Calculated properties

[LDA] ScSiSe3 (#148): theoretical band gap = 1.14 eV
[r2SCAN] ZnCoSc (#74), (100)-plane biaxial strain: -2%: longest Co–neighbour distance in the first coordination sphere = 3.005 angstrom, strain component in the direction normal to (100) = 2.151 %
[r2SCAN] HfTiNbSn (P4mm), +1.6% biaxial strain in the (001) plane: strain component in the direction normal to (001) = -1.452 %
[HSE06] Ga4Pb4GeS12 (#114): theoretical lowest direct bandgap = 3.347 eV [measured: band gap = 2.35 eV (tetragonal, approximate)]
[MGGAC] ZnCd2Mg3S6 (#156): hole effective mass (harmonic mean over directions) = 0.729 m₀
[SCAN] VHfCN (R3m): DOS near E_F (about ±0.2 eV) = 0.438 states/eV per atom, Fermi-surface average of v_F = 4.118 10⁵ m/s
[EAM (force field)] Pd2PtFe (#156): K_0 = 205 GPa
[LDA (VWN)] TaMoCo4Al2 (P4/mmm): theoretical band gap = 0.00 eV
[optPBE-vdW] C6H4ClN3 (P-1), at 0.5 GPa (remark: doubtful): hole effective mass (harmonic mean over directions) = 4.300 m₀
[rVV10] ZrSHCl (R3m): K_0 = 47 GPa
[SCAN+rVV10] Au8Mg (#139), with the lattice vectors of MgPt8: DOS near E_F (about ±0.2 eV) = 0.295 states/eV per atom
[LDA] Al2Pt2Lu (#129), uniaxial [110] strain of +2%: theoretical band gap = 0.00 eV
[LDA] MnCo (#156), (10-10)-plane biaxial strain: +2.4%: DOS near E_F (about ±0.2 eV) = 1.424 states/eV per atom, Fermi-surface average of v_F = 2.438 10⁵ m/s, spin polarisation in the vicinity of the Fermi level = -4.23 %, highest spin moment of any atom = 1.361 μB
[r2SCAN+rVV10] PtTiVSe6 (#156) (remark: doubtful: it includes the strain energy of another functional's geometry): formation enthalpy = -0.84 eV atom⁻¹
[r2SCAN] RuMoTa4C2N4 (#8), (001)-plane biaxial strain: +1.5% (remark: doubtful: the cells may differ in a second way, such as a distortion that only some of them made, so their differences needn't come from the stated change): mean atomic volume = 11.6 Å3/atom
[HSE06] Al6Zr3HfSc2 (#44), Imm2-ordered, unlike-pair fraction 67%: DOS near E_F (about ±0.4 eV) = 0.557 states/eV per atom
[HSE06] Mg5Cd2S4Se3 (#160): theoretical band gap = 2.48 eV
[r2SCAN0] Ti3Hf3Y4O18 (#8): theoretical band gap = 5.21 eV
[r2SCAN+D3(BJ)] TaV2S3Se3 (Cm), on the lattice of TaMo2S3Se3: DOS near E_F (about ±0.2 eV) = 0.170 states/eV per atom, spin polarisation in the vicinity of the Fermi level = -52.07 %, highest spin moment of any atom = 1.248 μB
[WC] PbSiO3 (Amm2): theoretical lowest direct bandgap = 1.308 eV
[MS-PBEl] InAl7As8 (#164): DOS near E_F (about ±0.4 eV) = 0.238 states/eV per atom
[HSE06] ScSiO (#166): theoretical band gap = 0.80 eV
[PBEsol] hexagonal tungsten carbide: 589 nm reflectivity = 45.40 %, 589 nm refractive index = 4.763, imaginary refractive index (589 nm) = 1.297, 193 nm refractive index = 2.724, imaginary refractive index (193 nm) = 2.031
[PBEsol] Cs2SO3 (#164): theoretical density = 4.158 g/cm^3, average nearest-neighbor distance = 2.070 angstrom, a-axis length = 6.405 angstrom, cell parameter along the c axis = 7.776 angstrom, S-site bond length averaged over the 3 nearest neighbours = 1.540 angstrom